When NiCuAl2 (P4/mmm) is calculated with DFT (LDA), the Θ_D (elastic) is 501.9 K.

We ran DFT (PBEsol) on TiAl3-type NbGa3 and found that its Θ_D (elastic) is 458.8 K.